First-principles data

1. β-Si3N4 (P63/m), P on Si's site next to a vacancy of N, charge -3, spin 1/2, on the N site with 3 Si at a mean 1.74 Å, about Cs symmetry, nucleus: N with 3 Si at 1.72 to 1.77 Å, 3.08 Å from the atom with the most spin, mean of 2 alike: DD-PBE0 on HSE06 geometries (remark: its atoms moved far from the named sites) ¹⁴N isotropic hyperfine coupling constant 15.0 MHz, nitrogen-14 anisotropic hyperfine parameter (A∥ − a)/2 1.74 MHz, e²Qq/h (¹⁴N) -2.45 MHz, Voronoi atomic spin population ρ 0.039 electrons